Simulation summary

Formula  Symmetry  Case  Functional  Energy relative to the unstrained structure [meV atom⁻¹]  Direction-averaged in-plane stress σ_ip (positive for tension) [GPa]
Cu2AsCl  P3m1  +2% biaxial strain in the (0001) plane  MACE-MPA-0 (machine-learned potential)  2.526  1.086